With DD-RSH-CAM, we obtain for Rh on In's site in zinc-blende InAs (F-43m) (remark: a lower state may be missing; this method missed its lab check) a highest stable charge of 1 e and a lowest stable charge of 0.00 e.

With r2SCAN with HSE06 band edges, we obtain for Br at a substitutional site in Ge (remark: a charge may not be stable; a further charge may be stable; this method missed its lab check) a highest stable charge of 2 e.